Simulation summary

According to r2SCAN, IrBa2O4 (I4/mmm) has a lattice mismatch strain on SrTiO3(001) (best symmetry-preserving match) of 2.6 %, an area of the smallest interface cell matching the SrTiO3(001) substrate to within 2% of 198 Å², an epitaxial strain on SrTiO3(001) (best simple symmetry-preserving lattice match) of 2.62 % and a strain ε at the optimal simple lattice match with SrTiO3(001) of 2.6 %.